Computed values

CuSe2Y [P3m1], (11-20) face, 6.1 Å thick
functional: hybrid DFT (HSE06)
electron affinity: 3.2 eV